Task: estimate the r²SCAN+rVV10//rev-vdW-DF2 result for the reaction 1.321 MoSi2(s) + MoF5(g) → 0.4643 Mo5Si3(s) + 5/4 SiF4(g) (remark: this method missed its lab check, putting depositions too far uphill).
Answer: reaction energy (electronic) -5.42 eV, thermodynamic driving force as ΔG of reaction at 200 °C, each gas at 1 bar -5.34 eV, thermodynamic driving force as ΔG of reaction at 300 °C, each gas at 1 bar -5.33 eV and thermodynamic driving force as ΔG of reaction at 400 °C, each gas at 1 bar -5.32 eV

Task: estimate the RPBE//rev-vdW-DF2 result for the reaction Ru(acac)3(g) + Al(CH3)3(g) + 1/2 H2(g) → RuAl(s) + Hacac(g) + 1/2 CH3CHCHC(CH3)O(g) + 3/2 CH3CCC(CH3)O(g) + 3/2 HCHO(g) + 3/2 CH4(g) + 1/2 H2O(g) (Hacac: acetylacetone (enol), acac: acetylacetonate) (remark: this method missed its lab check, putting depositions too far uphill).
Answer: reaction energy (electronic) 1.14 eV, thermodynamic driving force as ΔG of reaction at 200 °C, each gas at 1 bar -2.19 eV, thermodynamic driving force as ΔG of reaction at 300 °C, each gas at 1 bar -2.84 eV and thermodynamic driving force as ΔG of reaction at 400 °C, each gas at 1 bar -3.48 eV

Q: What does RPBE//rev-vdW-DF2 give for the reaction 1/2 [Cu(Me-amd)]2(g) + [AlCl3]2(g) + 5/2 H2(g) → CuAl2(s) + CH3CHNCH3(g) + HCN(g) + 6 HCl(g) (Me-amd: N,N'-dimethylacetamidinate) (remark: this method missed its lab check, putting depositions too far uphill)?
A: The reaction energy (electronic) is 7.22 eV, the thermodynamic driving force as ΔG of reaction at 200 °C, each gas at 1 bar is 3.99 eV, the thermodynamic driving force as ΔG of reaction at 300 °C, each gas at 1 bar is 3.38 eV and the thermodynamic driving force as ΔG of reaction at 400 °C, each gas at 1 bar is 2.77 eV.

Task: estimate the RPBE//rev-vdW-DF2 result for the reaction Al(CH3CH(CH2)CH3)3(g) + Rh(CH2CHCH2)(CO)2(g) → RhAl(s) + 3 CH3C(CH2)CH3(g) + 1/2 CH3CHCH2(g) + 1/2 CH2CCH2(g) + 2 CO(g) + 3/2 H2(g) (remark: this method missed its lab check, putting depositions too far uphill).
Answer: reaction energy (electronic) 0.91 eV, thermodynamic driving force as ΔG of reaction at 200 °C, each gas at 1 bar -3.42 eV, thermodynamic driving force as ΔG of reaction at 300 °C, each gas at 1 bar -4.21 eV and thermodynamic driving force as ΔG of reaction at 400 °C, each gas at 1 bar -4.99 eV

Q: What does rev-vdW-DF2 give for the reaction Ru(CH2CHCHCH2)(CO)3(g) + 3 CH3OH(g) → Ru(s) + CH2CHCHCH2(g) + 6 HCHO(g) (remark: this method missed its lab check, putting depositions too far uphill)?
A: The reaction energy (electronic) is 5.02 eV, the thermodynamic driving force as ΔG of reaction at 200 °C, each gas at 1 bar is 2.40 eV, the thermodynamic driving force as ΔG of reaction at 300 °C, each gas at 1 bar is 1.96 eV and the thermodynamic driving force as ΔG of reaction at 400 °C, each gas at 1 bar is 1.52 eV.

Q: What does rev-vdW-DF2 give for the reaction Ir(EtCp)(CO)2(g) + 1/4 O2(g) → Ir(s) + cyclo[C(CHCH3)CHCHCHCH](g) + 2 CO(g) + 1/2 H2O(g) (remark: this method missed its lab check, putting depositions too far uphill)?
A: The reaction energy (electronic) is 1.16 eV, the thermodynamic driving force as ΔG of reaction at 200 °C, each gas at 1 bar is -0.65 eV, the thermodynamic driving force as ΔG of reaction at 300 °C, each gas at 1 bar is -1.00 eV and the thermodynamic driving force as ΔG of reaction at 400 °C, each gas at 1 bar is -1.34 eV.

Task: estimate the RPBE//rev-vdW-DF2 result for the reaction Rh(CH2CHCHCH2)Cp(g) + 18 N2O(g) → Rh(s) + 9 CO2(g) + 11/2 H2(g) + 18 N2(g) (remark: this method missed its lab check, putting depositions too far uphill).
Answer: reaction energy (electronic) -43.21 eV, thermodynamic driving force as ΔG of reaction at 200 °C, each gas at 1 bar -53.88 eV, thermodynamic driving force as ΔG of reaction at 300 °C, each gas at 1 bar -55.75 eV and thermodynamic driving force as ΔG of reaction at 400 °C, each gas at 1 bar -57.67 eV

Task: estimate the RPBE//rev-vdW-DF2 result for the reaction 9/4 RhSi(s) + SiH3Cl(g) → 3/4 Rh3Si4(s) + 1/4 SiCl4(g) + 3/2 H2(g) (remark: not checked against measurements).
Answer: reaction energy (electronic) -0.05 eV, thermodynamic driving force as ΔG of reaction at 200 °C, each gas at 1 bar -0.38 eV, thermodynamic driving force as ΔG of reaction at 300 °C, each gas at 1 bar -0.44 eV and thermodynamic driving force as ΔG of reaction at 400 °C, each gas at 1 bar -0.50 eV